Simulation summary

An O atom (bonded to 2 In and 1 Ga; 2.73 Å from the defect) at an O vacancy (charge +2; the missing O was bonded to 2 In and 1 Ga; nearest metals In at 2.2 Å, Ga at 2.3 Å, In at 2.4 Å, In at 3.3 Å and Ga at 3.6 Å) in low-density amorphous structure of InGaZnO4 at 5.53 grams per cubic centimetre was studied in r2SCAN (remark: not checked against measurements; a learned potential made the glass; without the cell's charged background, about 0.2 eV higher per unit of positive charge; with the core hole its sign may differ), where its initial-state O 1s core-level binding energy shift relative to the O average in the defect-free film equals 0.35 eV and its O 1s BE shift (initial state only, same atom, defective minus pristine) equals 0.38 eV.